Simulation summary

Q: What does r2SCAN+rVV10 give for a hexagonal WSe2(0001)/orthorhombic ScAlN2(010) [wurtzite (10-10)] junction, coincidence cell 2?
A: The work of separation is 0.679 J/m², the shortest distance across is 2.89 Å and the interface dipole is 0.483 eV.

Task: estimate the r2SCAN result for TaW4 [C2/m, No. 12].
Answer: net moment 0.00 μB/atom

Q: What does an optimally tuned hybrid (PBE-based, with a spin-orbit correction) give for rutile GeO2?
A: The theoretical excess of the least direct gap over the band gap, by the optimally tuned hybrid is 0.00 eV.

Task: estimate the r2SCAN+rVV10 result for a cubic NaCl(100)/cubic LaN(100) junction.
Answer: work of separation 0.732 J/m², shortest distance across 2.87 Å and interface dipole 0.496 eV

Task: estimate the r2SCAN+rVV10 with HSE06 band edges result for trigonal CaSb2O6(10-12)/tetragonal ZnGa2S4(100), coincidence cell 2.
Answer: valence offset (film less substrate) -1.35 eV and conduction offset (film less substrate) -0.118 eV

Task: estimate the r2SCAN+rVV10 result for Pnma NaMgF3(010) on P42/nmc HfO2(100).
Answer: work of separation 1.29 J/m², shortest distance across 2.06 Å and interface dipole 0.00538 eV

Q: What does DD-r2SCANH with spin-orbit coupling give for YBiHf2O8 [P2, No. 3]?
A: The excess of the least direct gap over the band gap by DD-r2SCANH is 0.00 eV.

Task: estimate the r2SCAN result for VW4B3 [P4/mbm, No. 127].
Answer: density 14.94 g/cm³, energy above competing phases 16 meV/atom, cohesive energy 7.34 eV/atom and states at Fermi level 0.42 per eV per atom

Task: estimate the r2SCAN result for ZnGa2GeP4(121) surface [I-4, No. 82].
Answer: surface energy 0.94 J/m2

Q: What does r2SCAN+rVV10 give for Sr-ended orthorhombic perovskite-type SrZrO3(101) covered by TiN(001)?
A: The spacing is 2.29 Å.

Task: estimate the HSE06 with spin–orbit coupling result for InAs/In0.3125Ga0.6875As0.75Sb0.25 on InP(001).
Answer: electron barrier from the first layer into the second 0.301 eV, hole barrier from the first layer into the second -0.125 eV, theoretical first layer's gap 0.319 eV and theoretical second layer's gap 0.495 eV

Task: estimate the r2SCAN+rVV10 result for Al2O3(01−12) (corundum type) covered by Rh(001) (remark: this method failed a lab check: a work of adhesion's change between two substrates).
Answer: work of separation 1.81 J/m², work of adhesion (at most twice the metal's surface energy) 1.81 J/m² and contact angle 114 degrees

Task: estimate the r2SCAN+rVV10 with HSE06 band edges result for the fcc Pt(100)/tetragonal PbClF(001) contact, coincidence cell 2 (remark: this method failed a lab check: a barrier's change between two metals on one substrate).
Answer: electron barrier 1.59 eV and hole barrier 2.70 eV

Q: What does r2SCAN+rVV10 give for Ti-ended 211 MAX-type Ti2AlN(0001) covered by Cr(110)?
A: The work of separation is 4.69 J/m², the work of adhesion (at most twice the metal's surface energy) is 4.69 J/m², the contact angle is 60.2 degrees and the spacing is 2.37 Å.

Q: What does r2SCAN+rVV10 give for TeO3 [P-31c, No. 163]?
A: The shear modulus is 119 GPa and the Young's modulus is 281 GPa.

Q: What does r2SCAN+rVV10 with HSE06 band edges give for P63/mmc BN(0001) on Fm-3m GeTe(100)?
A: The valence offset (film less substrate) is -2.46 eV and the conduction offset (film less substrate) is 2.78 eV.

Q: What does r2SCAN+rVV10 give for 1L-BiBrTe/1L-HfNBr?
A: The binding energy is 12.2 meV/Å², the spacing is 3.68 Å and the interface dipole is 0.0627 eV.

Q: What does r2SCAN+rVV10 give for a hexagonal Co(0001)/cubic NiMnSb(111) junction?
A: The work of separation is 3.51 J/m², the shortest distance across is 2.45 Å and the contact potential is 1.40 eV.

Q: What does r2SCAN+rVV10 give for a tetragonal CuAlSe2(110)/cubic CdTe(100) junction, coincidence cell 2?
A: The work of separation is 0.312 J/m², the shortest distance across is 2.67 Å and the interface dipole is 0.364 eV.

Q: What does r2SCAN+rVV10 give for an α-MoB(001)/tetragonal SnF4(001) junction, coincidence cell 2 (remark: this method failed a lab check: work of separation)?
A: The work of separation is 0.451 J/m².

Q: What does r2SCAN+rVV10 with HSE06 band edges give for C2/m Gd3BiO3(100) on Fm-3m PbTe(110) (remark: 4f levels left out)?
A: The valence offset (film less substrate) is 1.41 eV and the conduction offset (film less substrate) is 1.65 eV.

Task: estimate the r2SCAN result for Sc6Al2O [Fm-3m, No. 225].
Answer: volume 19.1 Å³/atom

Task: estimate the HSE06 with spin–orbit coupling result for GaAs0.5625Sb0.4375/AlP on GaAs(110).
Answer: electron barrier from the first layer into the second -0.255 eV, hole barrier from the first layer into the second 1.55 eV, theoretical first layer's gap 0.752 eV and theoretical second layer's gap 2.05 eV

Q: What does r2SCAN give for TaW2B6 [R-3m]?
A: The shear modulus is 220 GPa and the Young's modulus is 540 GPa.